Simulation summary

formula; space group; lab value; theory; ΔE_f [eV/atom]
iridium sulfide IrS2; Pnma; formation enthalpy -138 kJ/mol; r2SCAN+D3; -0.5